Computed values

Ce2PuSb2N2 in C2/m, #12 by DFT-r2SCAN -> sizes of spin moments (with spin-orbit coupling, Ce) 0.24 μB, sizes of spin moments (with spin-orbit coupling, Pu) 3.76 μB
CsVIO6 in P312 by DFT-r2SCAN -> sizes of spin moments (with spin-orbit coupling, V) 0.70 μB
Pu3I3Cl5 in P-62m by r²SCAN+U -> sizes of spin moments (with spin-orbit coupling, Pu) 4.88 μB, net spin moment (with spin-orbit coupling) 15.57 μB per formula unit
Cs2PbNp3S8 in R3m by r²SCAN+rVV10 -> sizes of spin moments (with spin-orbit coupling, Np) 2.74 μB
Hf4Co2Bi5 in P2/m, #10 by r²SCAN+rVV10 -> sizes of spin moments (with spin-orbit coupling, Co) 0.67 μB
HfZrCo2Ir2Zn2 in P-4m2, #115 by DFT-r2SCAN -> sizes of spin moments (with spin-orbit coupling, Co) 1.30 μB
Ba2AmB6O12 in R-3, #148 by DFT-r2SCAN -> sizes of spin moments (with spin-orbit coupling, Am) 6.08 μB, net spin moment (with spin-orbit coupling) 6.83 μB per formula unit
Cs3Ce3PuSe8 in R-3m by r²SCAN+rVV10 -> sizes of spin moments (with spin-orbit coupling, Ce) 0.80 μB, sizes of spin moments (with spin-orbit coupling, Pu) 4.43 μB, net spin moment (with spin-orbit coupling) 6.82 μB per formula unit